Computed values

Compound & Symmetry & Theory & VRH shear modulus G [GPa] & E$_{Hill}$ [GPa] & Maximum phonon frequency at Γ (simulation cell) [cm⁻¹] & Mixing enthalpy with respect to P$\bar{3}$1m CaSb$_2$O$_6$ and P$\bar{3}$1m CaAs$_2$O$_6$ [meV atom⁻¹] & Poisson's ratio (Hill) & Polycrystalline P-wave velocity [km/s] \\
\hline
CaSbAsO6 & P312 & PBEsol & 58.99 & 150.9 & 683.4 & 14.71 & 0.280 & 6.260 \\